Calculated properties

## gaseous WOCl4(OMe2), name: tetrachloro(dimethyl ether)oxotungsten
binary-encounter-Bethe (BEB) theory on G0W0 levels//ωB97X-D3(BJ) results
remark: not checked against measurements
maximum total ionisation cross section by electron impact: 27.5 Å²
incident electron energy at maximum ionization cross section: 74 eV

## hydroxylated anatase TiO2(001), with 4.7 terminal OH per nm², surface O atom (bonded to Ti, and to Ti of the adsorbate; accepting an H bond from O; 0.1 Å above the adsorbate-free surface's top heavy atom) beside the adsorbed product of the step O-H* + Ti(NEt2)4 → O-Ti(NEt2)3* + HNEt2, coverage 0.78 per nm²
r²SCAN+rVV10 results
remark: the real surface's full reconstruction is left out; the product may have lower forms
O–Ti bond length: 1.78 Å
O(surface)-Ti(adsorbate) bond distance: 1.97 Å
accepted H-bond length (H···acceptor, O donor): 1.58 Å

## anatase-phase TiO2 with 1 Nd substituted for Ti and 1 H inserted interstitially in a cell of 16 formula units, lowest arrangement found, stress-free, space group Pm
r²SCAN+rVV10 results
remark: not checked against measurements
length of the shortest cell axis: 3.780 Å
middle value of the three lattice constants: 3.793 Å
length of the longest cell axis: 9.933 Å
volume per formula unit: 35.60 Å³
maximum displacement from an ideal lattice site: 0.68 Å

## diamond cubic Si in Fd-3m, Au on Si's site next to interstitial Li, net spin 3 μB at charge +1 and 2 μB at charge 0
HSE results
remark: the spin is unsure; from an extrapolated curve; such barriers missed their lab check, and real ones can be far lower
classical activation energy for electron capture at charge +1, from the CC diagram: 1.51 eV

## single Zn_ad on clean Al2O3(0001) (α phase)
r²SCAN+rVV10 results
nearest O neighbor distance in the transition-state geometry of the most favorable hop: 2.65 Å
height h at the TS of the most favorable hop, above the top atom of the clean surface: 2.20 Å
q_Bader(TS), lowest-barrier hop: 0.04 e
absolute value of the Hirshfeld-projected spin moment on the adatom, easiest-hop TS: 0.00 μB

## the aqueous conversion of [Mn(C3H2O4)(OH)(H2O)3]⁻ (trigonal bipyramidal, sextet, ligand bound by 1 carboxyl O) to [Mn(C3H2O4)(OH)(H2O)]⁻ (tetrahedral, sextet, ligand bound by 2 carboxyl O), balanced by liquid water; ligand, in any protonation state: malonate
LC-ωPBE-D3(BJ)/SMD//B3LYP-D4 with no outer waters results
remark: not checked against measurements
standard Gibbs free energy change at 25 °C: -24.1 kJ mol⁻¹

## (111)-oriented cobalt monoaluminide surface in #221, 16.3 Å slab, relaxed in the 1×1 cell, cut between atomic planes 0.81 Å apart, with Al outermost on one side and Co on the other
r²SCAN results
WF (on the side cut with Co outermost): 4.41 eV

## hafnium(IV) oxide in #29, Mg_Hf–La_Hf complex, charge 0, spin 1/2, about C1 symmetry, nucleus: Hf with 7 O at 2.02 to 2.25 Å, 4.59 Å from the atom with the most spin
r²SCAN on HSE06 geometries results
remark: the electron may be partly the host's own; the isotropic part lacks core polarization
A_iso(¹⁷⁷Hf): 4.84 MHz
¹⁷⁷Hf anisotropic hyperfine parameter b (A∥ = a + 2b): 1.48 MHz

## TS(WOCl4 + H2S → W(OH)(SH)Cl4, gas-phase addition), singlet path
ωB97X-D3(BJ) results
breaking hydrogen–sulfur bond distance: 1.71 Å
Mayer bond order (MBO) of the H–S bond being broken: 0.45
forming W–S bond length: 2.59 Å
Mayer bond order between the bond-forming W and S atoms: 0.74
forming H–O bond length: 1.17 Å
Mayer bond order between the bond-forming H and O atoms: 0.49

## non-crystalline Ga-Zn oxide of metal composition Ga:Zn = 1:1, Ga atom (neighbours O at 1.87, 1.88 and 1.90 Å; H at 1.54 Å; nearest metal Zn at 3.08 Å; 1.54 Å from the defect) at an O vacancy holding two H (charge 0; as two H on metals; the missing O was bonded to 2 Ga and 1 Zn; nearest metals Ga at 1.8 Å, Ga at 2.1 Å, Zn at 2.1 Å, Ga at 3.5 Å and Zn at 3.7 Å)
r²SCAN ΔSCF results
remark: not checked against measurements; a learned potential made the glass
XPS chemical shift ΔEb of the Ga 2p level relative to its mean in the defect-free film: 0.10 eV

## reaction Ru(cymene)(chd)* → Ru(cymene)* + chd* on Ru(0001) precovered with 5.7 CO per nm², 1.59 nm² cell, chd: 1,3-cyclohexadiene, cymene: p-cymene
RPBE//rev-vdW-DF2 results
remark: the barrier may be too high, as the path starts above the reactants' lowest state; the path may rise further; only an estimate, as no saddle converged; the reactant is unbound in this method, so this means little
Ea from the adsorbed reactant: 1.83 eV

## hydroxylated (0001) surface of hexagonal La2O3 with 10.0 OH groups per nm², reaction O-AlMeCl* + H2O → O-AlCl(OH)* + CH4 (co-reactant's ligand exchange; following O-H* + AlMe2Cl → O-AlMeCl* + CH4; the grafted Al is bonded to one O and one OH of the surface), 1.20 nm² cell
ωB97M-V//r²SCAN+rVV10 results
remark: r2SCAN+rVV10 missed its lab check on barriers; a higher saddle may lie on the way; the barrier may be largely the molecule's release from another site; the saddle covers only a later part of the step; the saddle covers only part of the step
reverse activation energy from the adsorbed products: 2.16 eV

## non-crystalline In-Zn oxide of metal composition In:Zn = 2:1, O atom (bonded to 4 In; 2.93 Å from the defect) at an O vacancy (charge 0; the missing O was bonded to 3 In and 1 Zn; nearest metals In at 1.7 Å, In at 2.2 Å, Zn at 2.3 Å, In at 2.7 Å and Zn at 3.4 Å)
HSE06 on r²SCAN geometries results
remark: such values missed their lab check; a learned potential made the glass; it may ionize in a larger cell
¹⁷O quadrupolar coupling constant C_Q: 3.49 MHz

## the reaction C2H6* → C2H5* + H* on Al/Ru-terminated RuAl(110)
harmonic transition-state theory on rev-vdW-DF2 results
remark: this method missed its lab check on barriers
log₁₀ of the forward rate constant kf (s⁻¹) at 200 °C: 7.1
log₁₀ of the forward rate constant kf (s⁻¹) at 300 °C: 8.1
log₁₀ of the forward rate constant kf (s⁻¹) at 400 °C: 8.8
log10 of the site-normalized backward rate constant in s⁻¹ at unit coverages, 300 °C: 6.7
log10 of the reactive sticking coefficient at 300 °C: -3.5

## wurtzite zinc monoxide, Al_Zn–Ag_Zn complex, charge +1, C1 symmetry, local vibrational mode: the 8th highest of 8, in a phonon gap
r²SCAN results
fraction of the mode's kinetic energy on one O atom 1.75 Å from the defect Al atom: 0.31
KE(defect Al)/KE(mode): 0.19
fraction of the mode's kinetic energy on a nearby Zn atom: 0.11
fraction of the mode's kinetic energy on one O atom 1.79 Å from the defect Al atom: 0.09
fraction of the mode's kinetic energy on one O atom 1.80 Å from the defect Al atom: 0.02
fraction of the mode's kinetic energy on a nearby Ag atom: 0.02

## low quartz (silicon(IV) oxide), P_O center
r²SCAN results
remark: this charge state isn't settled
on-site magnetic moment of P in the +4 charge state, integrated over the PAW sphere: 0.42 μB